Calculated properties

Compound	System	Method	Remark	Result
amorphous In-Ga-Zn oxide (In:Ga:Zn = 1:1:4)	O atom (bonded to 1 Ga and 3 Zn; 3.33 Å from the defect) at an O vacancy holding one H (charge -1; as H on metal; the missing O was bonded to 4 Zn; nearest metals Zn at 1.5 Å, Zn at 1.7 Å, In at 2.1 Å, Zn at 2.7 Å and Zn at 3.3 Å)	LAK on r2SCAN geometries	such values missed their lab check; a learned potential made the glass; it may ionize in a larger cell; metals trap two of the electrons, and in HSE06 such forms are almost never as stable as charge +1	¹⁷O C_Q 2.71 MHz
tetragonal (P4mm) PbZr0.5Ti0.5O3(001) sandwiched between short-circuited Ag(001) electrodes	17 cation planes thick, ending in PbO, ordered alloy, fcc Ag strained to fit the film, single domain	PBEsol on r2SCAN+rVV10 geometries	not checked against measurements; an interface reacted	internal electric field along the film normal (positive along the polarization) -1.0 MV/cm
the reaction Al(C2H5)3* + ScI3* → Al(C2H5)3I* + ScI2* on Al/Sc-terminated Al3Sc(111)	-	RPBE//rev-vdW-DF2	-	ETS − EIS, with the reactants adsorbed separately as the initial state 1.15 eV
[La(OH)(H2O)7]2+ (solvent: water)	dodecahedral ligand environment, total spin 0	ωB97M-V/SMD//B3LYP-D4 with no outer waters	-	WBI(La–OH) 0.63; WBI_min(La–OH2) 0.22; greatest La–Ow Wiberg index among the water ligands 0.25
gas-phase ion-pair formation e⁻ + GaH2(OiPr) → GaH(OiPr)⁺ + H⁻ + e⁻	-	ωB97M-V//ωB97X-D3(BJ)	not checked against measurements	minimum energy thermochemically required for the reaction at 0 K 9.37 eV
gaseous Pt(PF3)3	name: tris(trifluorophosphine)platinum	ωB97X-D3(BJ)	-	platinum–phosphorus distance (centre to ligand) 2.216 Å; θ(P–Pt–P) 120 deg
initially bare rutile SnO2(110), after replacing 3.1 O per nm² by 2 Cl each	reaction O(surface) + 2 HCl(g) → 2 Cl(surface) + H2O(g), 1.29 nm² cell	RPA@PBEsol//r2SCAN+rVV10	not checked against measurements; sensitive to the slab's thickness	average ΔE of reaction over the coverage range from zero to the present coverage -1.84 eV
amorphous InGaZnO4 (cooled at 270 K/ps)	O atom (bonded to 2 Ga and 2 Zn at 1.94 to 2.08 Å), defect-free, quenched sample 7	LAK on r2SCAN geometries	such values missed their lab check; a learned potential made the glass	¹⁷O C_Q 2.69 MHz
nitrogen substituting for oxygen in amorphous indium gallium zinc oxide (In:Ga:Zn = 1:2:1)	-	DFT (r2SCAN)	a learned potential made the glass; not checked against measurements, and a related check on crystals missed; a single hole may be bound too weakly	standard deviation over sites of the effective correlation energy U 0.74 eV
bare Cu(111)	reaction HfCp(NMe2)3 → C11H22HfN3* + H* (by C-H scission; HfCp(NMe2)3 = (cyclopentadienyl)tris(dimethylamido)hafnium) at a full inhibitor layer of iodoethane (bound by EtI → C2H5* + I*; 2.7 per nm²), less one molecule per cell,, 1.48 nm² cell, gas at 10 Pa	transition-state theory on r2SCAN+rVV10	not checked against measurements; a product has no bond to the surface, and might desorb; with estimated vibrations	log10 of the backward rate constant (s⁻¹) at 250 °C 10.7
clean RuAl(110) slab	surface Ru atom (bonded to H, 6 Al and 4 Ru; level with the adsorbate-free surface's top heavy atom; one of 4 alike) beside reacted Si2H6 (split into 2 × SiH (on Ru) and 4 × H (on Ru)), surface coverage 1.00 nm⁻²	r2SCAN+rVV10	other products may be lower	bond length d(Ru-H) 1.88 Å; min. Ru-Al bond distance 2.55 Å; d_max(Ru–Al) 2.60 Å; minimum Ru–Ru bond length 2.95 Å; d_max(Ru–Ru) 3.01 Å
gas-phase dipolar dissociation e⁻ + Si(SiH3)F2 → SiF2⁻ + SiH3⁺ + e⁻	-	PBE0-D3(BJ)//ωB97X-D3(BJ)	not checked against measurements	minimum energy thermochemically required for the reaction at 0 K 9.14 eV